Within r2SCAN meta-GGA, the (301) surface of intermetallic Co8Pd [I4/mmm, tetragonal] (Co8Pd termination above Co8Pd) is found to have a γ_surf of 2.19 J/m².

The (001) surface of Ca(NH3)2(BH4)2 [Pbcn] (ending in H over H and N) was studied in r2SCAN+rVV10, where its γ_surf equals 0.17 J/m².

Within r2SCAN+rVV10, the (021) surface of diantimony triselenide [P2_1/c, monoclinic] (2 Se termination above Sb) is found to have a γ_surf of 0.33 J/m².

Within r2SCAN+rVV10, the (100) surface of Zn2Sn2As3P [C2, monoclinic] (half a layer of As termination above ZnSn) is found to have a γ_surf of 0.88 J/m².

The (20-1) surface of Ca3Ag4In2 [C2/m] (ending in CaAg over Ag) was studied in r2SCAN meta-GGA, where its γ_surf equals 0.79 J/m².

The (001) surface of eta-Mn3N2 [I4/mmm] (ending in MnN over Mn) was studied in r2SCAN meta-GGA, where its γ_surf equals 1.21 J/m².

The (001) surface of silver palladium fluoride AgPdF6 [P-1, triclinic] (half a layer of Ag termination above 3 F) was studied in r2SCAN meta-GGA, where its γ_surf equals 0.55 J/m².

The (102) surface of intermetallic LaPdGa6 [P4/mmm, tetragonal] (Ga termination above Ga and Ga) was studied in r2SCAN meta-GGA, where its γ_surf equals 0.95 J/m².

Within r2SCAN meta-GGA, the (101) surface of strontium copper vanadium oxide SrCuV2O7 [Pnma, orthorhombic] (2 O termination above Cu (out of CuV), V (out of CuV), 2 O and 2 O) is found to have a γ_surf of 0.66 J/m².

Within r2SCAN meta-GGA, the (001) surface of Ba2Ta6O15(TeO3)2 [C2/m, monoclinic] (half a layer of O termination above Ba) is found to have a γ_surf of 0.87 J/m².

Within r2SCAN meta-GGA, the (10-11) surface of tin molybdenum selenide SnMo6Se8 [R-3, rhombohedral] (half a layer of Sn termination above Se) is found to have a γ_surf of 0.31 J/m².

Within r2SCAN meta-GGA, the (010) surface of CuBSeS [Cc] (ending in S over B) is found to have a γ_surf of 0.27 J/m².

The (001) surface of SnSiO3 [P2/c, monoclinic] (half a layer of O termination above O, O and Sn2O) was studied in r2SCAN meta-GGA, where its γ_surf equals 0.89 J/m².

Within r2SCAN meta-GGA, the (111) surface of Heusler ScAu2In (half a layer of In termination above Au) is found to have a γ_surf of 1.07 J/m².

Within r2SCAN meta-GGA, the (100) surface of intermetallic YMgCu4 [F-43m, cubic] (half a layer of Mg termination above 2 Cu) is found to have a γ_surf of 1.46 J/m².

Within r2SCAN meta-GGA, the (11-26) surface of Mn3CrS6 [R-3] (ending in 2 S over S) is found to have a γ_surf of 0.47 J/m².